| compound | space group | case | theory | remark | result |
|---|---|---|---|---|---|
| CH2CH2I adsorbed on Ir(111) precovered with 2.5 Me-amd per nm² | - | 1.61 nm² cell, Me-amd: N,N'-dimethylacetamidinate | rev-vdW-DF2 | this method missed its lab check on clean surfaces | formation energy relative to CH4(g), HI(g) and H2(g) 0.83 eV |
| cubic (B1) Al0.75Sc0.25N with 2.08% cation-site Ca and 2.08% anion-site O substitution | - | σ = 0, single SQS configuration, Al35Sc12CaN47O | DFT (LDA) | the same calculation in r2SCAN+rVV10 missed its lab check | energy relative to the wurtzite phase 62.1 meV per formula unit |
| β-Ga2O3 | - | S_O–N_O pair, most stable geometry for each charge state | DFT-HSE06 | not checked against measurements | lowest principal value of the defect elastic dipole, q = +1, Fermi energy at the valence-band maximum (expansion positive) 4.8 eV; elastic dipole tensor, middle principal component, q = +1, E_F at VBM, positive if the defect expands the lattice 17.5 eV; largest principal value of the elastic dipole tensor in charge state +1 with the Fermi level at the VBM (positive for lattice expansion) 17.9 eV |
| gaseous Ni(NH2) | - | name: amidonickel | binary-encounter-Bethe (BEB) theory on G0W0 levels//ωB97X-D3(BJ) | not checked against measurements | electron-impact ionisation rate coefficient for Maxwellian electrons at kT = 2 eV 5.4e-16 m³/s; electron-impact ionisation rate coefficient for Maxwellian electrons at kT = 3 eV 3.1e-15 m³/s; electron-impact ionisation rate coefficient for Maxwellian electrons at kT = 5 eV 1.5e-14 m³/s; electron-impact ionisation rate coefficient for Maxwellian electrons at kT = 10 eV 6e-14 m³/s |
| gas-phase dissociative ionization e⁻ + BMe2(OPh) → BMe2 + OPh⁺ + 2 e⁻ | - | - | B2GP-PLYP-D3(BJ)//ωB97X-D3(BJ) | not checked against measurements | reaction threshold energy from thermochemistry at 0 K 13.59 eV |
| reaction TaCp(CO)2* → Ta(CO)2* + (Cp)* on N-terminated ε-TaN(10-11) | - | - | rev-vdW-DF2 | this method missed its lab check; a pose with a barely broken bond is lower; a much lower path may exist | energy barrier for the surface reaction from the adsorbed initial state 1.12 eV |
| amorphous mixed oxide of indium, gallium and zinc in the atomic proportions 2:1:3 | - | nearest metal to an H on metal at an O vacancy holding one H (charge -1; with two electrons trapped on metals) | HSE06 ΔSCF on r2SCAN geometries | not checked against measurements; a learned potential made the glass; most sites may ionize in a larger cell; some sites aren't minima in HSE06; some sites include a lasting rearrangement of the glass; most sites are probably less stable than at charge +1 | 1σ spread of the Ga 2p core-level binding-energy shift over 4 sites where that atom is Ga 0.22 eV; 1σ spread of the In 3d core-level binding-energy shift over 8 sites where that atom is In 0.41 eV; 1σ spread of the Zn 2p core-level binding-energy shift over 11 sites where that atom is Zn 0.27 eV |
| P21/c monoclinic phase of HfO2 with Sn dopants occupying 6.25% of cation sites | - | epitaxially strained to the (111) plane of the polar phase at 0% biaxial strain, in its own lowest-energy orientation, single Hf30Sn2O64 SQS | HSE06 on r2SCAN+rVV10 geometries | not checked against measurements; the monoclinic phase is strongly distorted | highest occupied level relative to that of the polar Pca2_1 film, aligned at the anions -0.14 eV; CBM position referenced to the CBM of the polar Pca21 film, using anion alignment 0.06 eV |
| amorphous In-Ga-Zn oxide (In:Ga:Zn = 1:2:1) | - | Ga atom (bonded to 4 O at 1.83 to 1.88 Å) (the lower in coupling of 2 such), defect-free, quenched sample 6 | DFT-r2SCAN | such values missed their lab check; a learned potential made the glass | ⁷¹Ga quadrupole coupling constant (C_Q) -9.7 MHz; electric-field-gradient (EFG) asymmetry η 0.15 |
| amorphous In-Ga-O with In:Ga = 2:1 | - | O atom (bonded to 1 In and 2 Ga; 2.68 Å from the defect) at interstitial H (charge -1; as H on metal; nearest metals Ga at 1.6 Å, In at 2.3 Å, In at 2.9 Å, In at 3.5 Å and In at 3.6 Å) | DFT-r2SCAN | not checked against measurements; a learned potential made the glass; usually not the lowest form at this charge; includes a lasting rearrangement of the glass; without the cell's charged background, about 0.2 eV higher per unit of positive charge; with the core hole its sign may differ | initial-state ΔBE(O 1s) vs. the O mean in the defect-free film -0.53 eV; O 1s binding energy shift in the initial-state approximation, relative to the same atom without the defect 0.06 eV |
| Co atom dissolved interstitially in amorphous La2O3 | - | most stable site in each amorphous cell, cell-averaged | PBEsol on r2SCAN geometries | not checked against measurements; a learned potential made the glass; this method may prefer other sites; charge or spin leaves the guest in some cells | (3+/2+) CTL above the VBM 0.53 eV |
| luzonite Ga3AlAs4 | - | point defect Au_Ga, ordered phase of the alloy | G0W0@r2SCAN + r2SCAN relaxation energies | not converged with the cell's size; spin-orbit coupling matters here, and is left out; less sure for a partly filled d or f shell; a lower state may be missing; not checked against measurements | (0/-) CTL above the VBM 0.51 eV |
| amorphous mixed oxide of indium, gallium and zinc in the atomic proportions 4:1:1 | - | O atom (bonded to 3 In and 1 Zn; 3.38 Å from the defect) at interstitial H (charge -1; as a hydroxyl; nearest metals In at 2.6 Å, In at 2.7 Å, In at 2.7 Å, In at 2.7 Å and In at 2.7 Å) | HSE06 on r2SCAN geometries | such values missed their lab check; a learned potential made the glass; the structure isn't a minimum in HSE06; it may ionize in a larger cell; metals trap two of the electrons, and in HSE06 such forms are almost never as stable as charge +1 | NQCC C_Q for ¹⁷O -3.50 MHz |
| amorphous InGaZnO4 (a-InGaZnO4) | - | O atom (bonded to 2 In and 1 Ga; 2.97 Å from the defect) at an O vacancy holding one H (charge -1; as H on metal; the missing O was bonded to 1 In and 2 Ga; nearest metals Ga at 1.7 Å, Ga at 1.8 Å, In at 2.4 Å, Zn at 2.8 Å and Zn at 3.2 Å) | LAK on r2SCAN geometries | such values missed their lab check; a learned potential made the glass; metals trap two of the electrons, and in HSE06 such forms are almost never as stable as charge +1 | NQCC C_Q for ¹⁷O 3.97 MHz |
| EtOH adsorbed on GaN(10-10), with one NH2 on each top Ga and one H on each top N | - | coverage 1.01 per nm², intact | r2SCAN+rVV10 | not checked against measurements | adsorption energy (negative if bound) -0.72 eV |
| amorphous In-Zn-O with In:Zn = 1:1 | - | O atom (bonded to 4 Zn; 2.75 Å from the defect) at an O vacancy (charge 0; the missing O was bonded to 1 In and 2 Zn; nearest metals Zn at 1.7 Å, In at 1.8 Å, Zn at 2.3 Å, Zn at 3.4 Å and Zn at 3.5 Å) | HSE06 on r2SCAN geometries | such values missed their lab check; a learned potential made the glass; the structure isn't a minimum in HSE06 | NQCC C_Q for ¹⁷O 3.35 MHz |
| free-standing 2H-WSe2 monolayer with an Nb interstitial inside the layer | - | - | r2SCAN+rVV10 | the same atoms are lower as another defect; such values missed their lab check | (+/0) CTL above the VBM 0.89 eV; (+/0) CTL below the CBM 0.81 eV; (+1/0) charge transition level relative to the vacuum level -4.45 eV; (0/-) CTL above the VBM 1.47 eV; (0/-) CTL below the CBM 0.23 eV; (0/-1) charge transition level relative to the vacuum level -3.87 eV |
| SiH3Cl* → SiH3* + Cl*, Ni/Si-terminated NiSi(111), 1.3 iPr-amd nm⁻² precoverage | - | 1.54 nm² cell, iPr-amd: N,N'-diisopropylacetamidinate | harmonic transition-state theory on optB88-vdW//rev-vdW-DF2 | the same calculation in rev-vdW-DF2 missed its lab check on clean surfaces' barriers; only an estimate, as no saddle converged | log10 of the site-normalized backward rate constant in s⁻¹ at unit coverages, 300 °C -0.4; common logarithm of the reaction probability per surface collision from the gas phase at 300 °C, layer blocking not included -2.0 |
| IrO2 | P42/mnm | Ar migration by the interstitial mechanism, at the highest saddle for diffusion along [001], Ar next to 8 O and 4 Ir | DFT-r2SCAN | - | closest Ar-O contact 2.30 Å; closest Ar-Ir contact 2.51 Å; distance between the Ar atom and the closest O site of the perfect lattice 1.82 Å; argon hopping distance 1.59 Å |
| rock-salt MgO | - | Ga_Mg–B_Mg pair, charge state +2 | DFT-r2SCAN | - | ⟨q_Bader⟩ over 2 O atoms at 1.6 Å from the defect centre -1.55 e; Bader effective charge of an individual O atom at a distance of 1.9 Å from the defect center -1.67 e; Bader effective charge of an individual O atom at a distance of 2.6 Å from the defect center -1.59 e; ⟨q_Bader⟩ over 3 O atoms at 2.7 Å from the defect centre -1.66 e; Bader effective charge of an individual O atom at a distance of 3.0 Å from the defect center -1.59 e; ⟨q_Bader⟩ over 2 Mg atoms at 3.6 Å from the defect centre 1.67 e |
| GaAs (space group F-43m) doped with 3.4×10²⁰ cm⁻³ Sb occupying 1.56% of the As sublattice | - | neutral dopants in a periodic supercell, undoped r2SCAN lattice parameters, without SOC | LAK on r2SCAN geometries | not checked against measurements | number of delocalized host-band carriers per dopant atom 0.00 |
| monoclinic ZrO2 | - | Sc_Zr–Cl_O pair, charge +1, spin 1/2, on the O site with 3 Zr at a mean 2.09 Å, about C1 symmetry, nucleus: O with 4 Zr at 2.16 to 2.27 Å, 2.82 Å from the atom with the most spin | DFT-HSE06 | this charge is never the stable one | ¹⁷O principal hyperfine coupling constant (smallest in magnitude) -0.76 MHz; oxygen-17 hyperfine interaction tensor eigenvalue with the middle absolute value -0.82 MHz; ¹⁷O principal hyperfine coupling constant (largest in magnitude) -11.9 MHz; core correction A_1c to the ¹⁷O Fermi-contact hyperfine coupling 2.85 MHz |
| Si0.5Ge0.5(100) with Si–OH and Ge–H on every dimer, alternating sides along the dimer row | - | C atom (in C6H18N3Ti; bonded to 3 H and N; one of 6 alike) of the adsorbed product of the step O-H* + Ti(NMe2)4 → O-Ti(NMe2)3* + HNMe2, 0.82 nm⁻² coverage | r2SCAN ΔSCF on r2SCAN+rVV10 geometries | its lab check passed, but had no case like this; one random arrangement of the alloy; the product may have lower forms | C 1s core-level binding energy (CLBE, from the surface's pre-adsorption vacuum level, aligned to one measured peak) 290.11 eV |
| one Mg_Si substitutional defect at 2.7 Å depth under the h-MoSi2(10-11) surface with Si termination | - | - | BEEF-vdW on rescaled rev-vdW-DF2 geometries | the same calculation in rev-vdW-DF2 missed its lab check on pure metals | substitution energy of Mg for Si relative to bulk Mg and bulk Si 1.25 eV; energy of the impurity at this site relative to the same kind of site 4.5 Å deep (negative means more stable here) -0.12 eV |
| amorphous TiSi2O6 | - | reaction Si-O + NH3 → Si-NH2 + H-O of one molecule with one Si-O bond, at one 1.64 Å bond picked for a low transition state, with the attacked Si bonded to 4 O, and the leaving O to 1 Si and 1 Ti at an angle of 140° to the bond, in the product | r2SCAN+rVV10 | a learned potential made the glass | d(Si–O) between the attacked and leaving atoms 3.27 Å; Si(attacked)–N(molecule) distance 1.73 Å; interatomic distance between the reacting molecule's N and the migrating H 1.60 Å; internuclear distance r from the migrating H to the leaving-group O 1.03 Å |
| P-doped Si3Ge (P-4m2, 0.521% of Si sites substituted, 1.9×10²⁰ cm⁻³) | - | ordered alloy, neutral dopant array, 4 Si nearest neighbours, unrelaxed cell (undoped r2SCAN lattice), site symmetry -42m, SOC off | LAK on r2SCAN geometries | the same calculation in HSE06 missed its lab check; another form is close in energy, and other methods may prefer it; the sampled k-points may miss some valleys | Fermi energy measured from the top of the valence band 1.121 eV; electron Drude effective mass 0.445 m_e; unscreened Drude plasma energy 0.764 eV |
| amorphous In-Zn-O with In:Zn = 5:1 | - | O atom (bonded to 3 In; 2.98 Å from the defect) at an O vacancy with one H 3.7 Å away (charge -1; as H on metal; the missing O was bonded to 3 In; the metals nearest to the vacant site are In at 1.9 Å, In at 2.0 Å, In at 2.4 Å, In at 2.7 Å and Zn at 4.0 Å) | HSE06 on r2SCAN geometries | such values missed their lab check; a learned potential made the glass; the structure isn't a minimum in HSE06; it may ionize in a larger cell; metals trap two of the electrons, and in HSE06 such forms are almost never as stable as charge +1; the sign means little, as η is near 1 | NQCC C_Q for ¹⁷O 4.52 MHz |
| amorphous In-Zn-O with In:Zn = 2:1 | - | O atom (neighbours Zn at 1.95 Å (which has 5 O), In at 2.10 Å (6 O), In at 2.20 Å (5 O), In at 2.36 Å (6 O); 2.47 Å from the defect) at interstitial H (charge -1; as H on metal; nearest metals Zn at 2.0 Å, In at 2.0 Å, Zn at 2.0 Å, Zn at 2.3 Å and Zn at 3.1 Å) | DFT-r2SCAN | such values missed their lab check; a learned potential made the glass; it may ionize in a larger cell; usually not the lowest form at this charge | NQCC C_Q for ¹⁷O 2.33 MHz; electric-field-gradient (EFG) asymmetry η 0.80 |
| single Co adatom on the Mo(110) surface whose outermost layer is one-quarter Cu | - | - | transition-state theory on r2SCAN+rVV10 | not checked against measurements; functionals disagree on its spin; the added element's arrangement is assumed; the prefactor is assumed, and may be tenfold off | single-path hopping rate in the most favorable direction at 25 °C 2600 s⁻¹; single-path hopping rate in the most favorable direction at 100 °C 250000 s⁻¹; single-path hopping rate in the most favorable direction at 250 °C 4.9e+07 s⁻¹; single-path hopping rate in the most favorable direction at 400 °C 9.8e+08 s⁻¹ |
| zinc-blende GaP | F-43m | Mg on Ga's site next to O on P's site, in its lowest form at each charge | DFT-HSE06 | not checked against measurements | relaxation volume ΔV_rel of the -2 charge state, Fermi energy at the valence band edge -8.9 Å³; relaxation volume of the defect with charge -2, electron chemical potential at the CBM -2.6 Å³; min. slope of formation energy vs. (001) biaxial tensile strain across orientational variants of the defect, q = -2, E_F = VBM 14 meV/%; maximum dE_f/dε over defect orientations for biaxial tensile strain in the (001) plane, q = -2, E_F at the VBM 139 meV/%; minimum ∂E_form/∂ε over orientations, uniaxial tension along [110] with lateral relaxation, charge state -2, Fermi level at E_v -43 meV/%; maximum strain derivative of the defect formation energy over orientations, uniaxial tension along [110], charge state -2, Fermi level at the VBM 87 meV/% |
| α-Al2O3 | - | Zr_Al–Mg_Al pair, charge 0, atom: O with 2 Al at 1.81 to 1.91 Å, 1 Zr at 1.95 Å and 1 Mg at 2.13 Å, 2.0 Å from the defect | DFT-r2SCAN | - | O Bader charge q (ground state) -1.51 e; shift in the QTAIM atomic charge of O from its value in the defect-free crystal 0.16 e |
| near-interfacial silicon vacancy in a SiO2/Si0.75Ge0.25 heterostructure ((110) orientation, Si0.75Ge0.25 strained in plane to match silicon) | - | 2.6 angstroms inside the Si0.75Ge0.25 from interface 2, at a site with 2 Ge and 2 Si bonds | HISS | one site in one model; includes a wider rearrangement of the stack; the same calculation in HSE06 missed its lab check | 0/-1 CTL relative to the Si0.75Ge0.25 VBM 0.76 eV |